{"compound": "intermediate in the aqueous cleavage of the Si-O bond of Si(OH)2F-OSiH3 (a cluster model of SiO2) by F⁻ with NH4⁺", "system": "3 further explicit waters, etchant at 1 mol/L, its parts already together, associative path; at this point: adduct", "method": "B3LYP-D4/C-PCM", "Si–O distance to the leaving group [Å]": 1.664}